Simulation summary

PBE run on ScBAs2 [#8], Sn replacing Sc (Sn_Sc) (12-fold site), on 1 of 9 sublattice sites finished: average DOS within approximately ±0.4 eV of the Fermi level = 0.275 states/eV per atom
PBE run on BiFe2AlO6 [#146], neutral Li in an interstitial position (Li_i), supercell size: 40 atoms finished: maximum host-atom displacement = 0.336 angstrom
PBE run on ordered Mg0.75Cd0.25S [#221] finished: mean atomic volume = 18.8 A^3/atom
PET-OMAD-S (machine-learned potential) run on TiTaSi2(010) surface [#187], 4.4 Å thin film finished: γ_surf = 1.98 J/m²
MACE-MPA-0 (machine-learned potential) run on ordered Ta0.5Nb2.5CN2 [#1], neutral N vacancy (V_N) (site 3 of 4), supercell size: 24 atoms, reference: pure elements finished: E_f = 1.92 eV
PBEsol run on A15 trichromium silicide, neutral Cr vacancy (V_Cr), supercell size: 32 atoms finished: mean radial displacement of the defect's first coordination shell (positive outward) = -0.021 angstrom, maximum host-atom displacement = 0.074 angstrom
r2SCAN run on Ti3Co3SiGe2 [#174] (remark: doubtful: it includes the strain energy of another functional's geometry) finished: E_f = -0.62 eV/atom
PBE+D3(BJ) run on ordered Hf0.5Zr0.125Ti0.375S2 [#164] finished: ρ = 4.951 g/cm³, mean NN distance = 2.488 angstrom, unit cell dimension a = 7.068 angstrom, lattice constant c = 11.33 angstrom, mean bond length at the Zr site for 6-fold coordination = 2.542 angstrom, mean bond length at the Ti site for 6-fold coordination = 2.446 angstrom
PET-OMAD-S (machine-learned potential) run on KNaGe7 [P3m1] finished: E_f = 0.01 eV/atom
HSE06@PBE run on alpha-sodium metaaluminate [#166], +1.2% biaxial strain in the (0001) plane, indexed on the ordered cell finished: computed largest energy gap near the Fermi level = 6.250 eV, computed ε(lowest unoccupied) − ε(highest occupied) = 6.250 eV
PBE run on distrontium copper trioxide [#71] finished: average DOS within approximately ±0.2 eV of the Fermi level = 0.124 states/eV per atom
PBE run on monoclinic Cu2GeS3 [Cc], (010) surface, 17.0 Å film finished: mean NN distance = 2.263 angstrom, slab thickness between the outermost nuclei = 15.53 angstrom, minimum interatomic distance = 2.210 angstrom
LDA run on Sr2CuO4(001) surface [#139], 18.1 Å thin film finished: workfunction = 4.11 eV
MEAM (force field) run on α-aluminium(001) surface, 8.0 Å thin film finished: γ_surf = 0.85 J/m² [lab value: Al (Fm-3m): mean surface energy 1.14 J/m² (at 23-32% of melting temperature, possibly oxidized surface, void annealing)]
PBEsol run on HfZrGe2O8 [P422] finished: unit cell dimension a = 5.098 angstrom, lattice constant c = 4.692 angstrom
PET-OMat-S (machine-learned potential) run on AgCuAs2S2 [#31] finished: wavenumber of the lowest-lying optical phonon at the Brillouin zone centre (negative if imaginary) = 20.24 cm⁻¹
PBEsol run on ordered Cs0.5Na0.5F [#166] (remark: without LO-TO splitting) finished: highest Γ-point phonon frequency = 265 cm⁻¹
r2SCAN run on FeNiB2 [I-4m2], neutral Fe vacancy, 32-atom cell, from the pure elements (remark: doubtful: it includes the strain energy of another functional's geometry) finished: E_f = 1.52 eV
HSE06@PBE run on Ge5Si(010) surface [#44], 12.1 Å film with H-terminated surfaces finished: valence band maximum below the vacuum level = 4.73 eV
PBEsol run on ordered Sn0.25Ge0.375Si0.375 [#156], As replacing Ge (As_Ge) (site 3 of 3), on 1 of 12 sublattice sites finished: energy of substitution = -0.06 eV
LDA run on VN [F-43m], (110) surface, 13.8 Å film finished: γ_surf = 1.93 J/m²
LDA run on ordered Sn0.5Ge0.5Se0.5Te0.5 [#6], two-dimensional (2D) nanosheet, 2-layer (remark: doubtful) finished: conduction band minimum below the vacuum level = 4.62 eV
LDA run on GaAlSb2 [P-4m2] finished: Hill shear modulus = 33.34 GPa, E_Hill = 83.56 GPa, elastic tensor component C11 = 106.8 GPa, elastic tensor component C12 = 22.29 GPa, elastic tensor component C13 = 40.55 GPa, elastic tensor component C33 = 87.89 GPa
PBE run on elemental iron, (110)-oriented film, ≈14-Å-thick layer finished: workfunction = 4.80 eV
PBEsol run on ordered W0.6Mo0.4 [#69] (remark: doubtful: it includes the strain energy of another functional's geometry) finished: E_f = 0.01 eV/atom
PBEsol run on ordered Ba0.75Sr0.25MoO4 [#1], N replacing O (N_O) (site 16 of 16), on 1 of 32 sublattice sites finished: energy of substitution = 5.19 eV
rSCAN run on strontium aluminum niobate [#123] (remark: doubtful) finished: directional harmonic mean hole mass ⟨1/mh*⟩⁻¹ = 1.374 m₀
r2SCAN run on WTiO4(100) surface [#65], 13.3 Å thin film finished: γ_surf = 0.92 J/m²
PET-OMat-S (machine-learned potential) run on ordered Ga0.5Al1.5O3 [#146], Sn replacing Al (Sn_Al) (site 3 of 3), on 1 of 12 sublattice sites finished: energy of substitution = 5.78 eV
PBE run on germanium monoarsenide [#123] finished: mean atomic volume = 20.1 A^3/atom
MACE-MPA-0 (machine-learned potential) run on ordered Cd0.5Hg0.5Se(11-20) surface [#156], 6.6 Å thin film finished: γ_surf = 0.19 J/m²
PBE run on Ta2NbN3 [#187] finished: unit cell dimension a = 2.955 angstrom, lattice constant c = 8.684 angstrom